ZrTi2VC4 (space group Pmmm) | GGA-PBEsol | density of states within about 0.2 eV of the Fermi energy 0.320 states/eV per atom
monoclinic Ru2NbCN2 (space group Pm, No. 6) | r²SCAN | density of states within about 0.2 eV of the Fermi energy 0.659 states/eV per atom
ScCN (space group C2/m), on the lattice of ThCN | GGA-PBEsol | density of states within about 0.2 eV of the Fermi energy 0.856 states/eV per atom
Ti4TaCN4 (space group Imm2) | r²SCAN | density of states within about 0.2 eV of the Fermi energy 0.402 states/eV per atom
B2 RuAl (space group Pm-3m), at 5 GPa | RPBE | density of states within about 0.2 eV of the Fermi energy 0.798 states/eV per atom | average electron speed at the Fermi level 5.516 10⁵ m/s
tetragonal RbSn2PCl6 (space group P4/mmm, No. 123), +1.2% biaxial strain in the (100) plane | GGA-PBE | density of states within about 0.2 eV of the Fermi energy 1.430 states/eV per atom
Pt2Mo-type VNi2 (space group Immm), at 4.5 GPa | TPSS | density of states within about 0.2 eV of the Fermi energy 0.867 states/eV per atom | average electron speed at the Fermi level 3.456 10⁵ m/s
TaNbC2 (space group P-6m2), -2.4% biaxial strain in the (11-20) plane | GGA-PBEsol | density of states within about 0.2 eV of the Fermi energy 0.801 states/eV per atom | average electron speed at the Fermi level 3.386 10⁵ m/s
Sn3Ge3Si2 (space group P3m1), +1% biaxial strain in the (11-20) plane, other dimensions held | GGA-PBE | density of states within about 0.2 eV of the Fermi energy 0.065 states/eV per atom
hexagonal Pt2Cu3Al3 (space group P-6m2, No. 187) | GGA-PBE | density of states within about 0.2 eV of the Fermi energy 0.447 states/eV per atom
trigonal RuCoNiGe6 (space group P3m1, No. 156), +3.6% shear strain between [1-100] and [0001] | r²SCAN | density of states within about 0.2 eV of the Fermi energy 0.405 states/eV per atom
rock salt HfN, +1.5% biaxial strain in the (001) plane, other dimensions held | WC | density of states within about 0.2 eV of the Fermi energy 0.303 states/eV per atom | average electron speed at the Fermi level 10.85 10⁵ m/s
Ag2Cu3Al5 (space group C2/m), +4.5% shear strain between [001] and [010] | GGA-PBEsol | density of states within about 0.2 eV of the Fermi energy 0.217 states/eV per atom | energy difference ΔE with respect to the unstrained lattice 6.028 meV atom⁻¹ | shear stress 2.812 GPa
rock salt LaAs, at 2 GPa | GGA-PBE (remark: doubtful) | density of states within about 0.2 eV of the Fermi energy 0.102 states/eV per atom
rhombohedral Hf5C2N3 (space group R-3m, No. 166) | AM05+SOC | density of states within about 0.2 eV of the Fermi energy 0.229 states/eV per atom
MnNi (space group R-3m), on the lattice of RuNi | GGA-PBE | density of states within about 0.2 eV of the Fermi energy 1.636 states/eV per atom | average electron speed at the Fermi level 2.345 10⁵ m/s | spin polarization ratio near the Fermi energy -13.98 % | maximum site-projected spin moment 2.739 μB
MoVS2Se2 (space group P-6m2), -1.5% biaxial strain in the (0001) plane | LDA | density of states within about 0.2 eV of the Fermi energy 0.533 states/eV per atom | spin polarization ratio near the Fermi energy -17.11 % | maximum site-projected spin moment 0.346 μB
rhombohedral CrPC (space group R-3m, No. 166) | revTPSS | density of states within about 0.2 eV of the Fermi energy 0.631 states/eV per atom
PbGe (space group P63mc) | PW91 | density of states within about 0.2 eV of the Fermi energy 0.180 states/eV per atom | average electron speed at the Fermi level 3.961 10⁵ m/s | energy relative to the I-4m2 phase -2.81 meV atom⁻¹
orthorhombic NbW2Mo3 (space group Cmm2, No. 35) | revPBE | density of states within about 0.2 eV of the Fermi energy 0.494 states/eV per atom
hexagonal MoReTe4 (space group P-6m2, No. 187), at 3 GPa | rev-vdW-DF2 | density of states within about 0.2 eV of the Fermi energy 0.625 states/eV per atom | spin polarization ratio near the Fermi energy 9.36 %
orthorhombic ZrVSiGe (space group Pmm2, No. 25) | GGA-PBE | density of states within about 0.2 eV of the Fermi energy 0.559 states/eV per atom
SrRu2SnO6 (space group P4/mmm), at 8 GPa | LDA (remark: doubtful: the k-mesh, or the interpolation on it, may be too coarse) | density of states within about 0.2 eV of the Fermi energy 0.875 states/eV per atom
rhombohedral Nb3WMo3 (space group R3m, No. 160), +3% biaxial strain in the (0001) plane | r²SCAN | density of states within about 0.2 eV of the Fermi energy 0.743 states/eV per atom | energy difference ΔE with respect to the unstrained lattice 30.03 meV atom⁻¹ | average in-plane stress (tensile positive) 8.893 GPa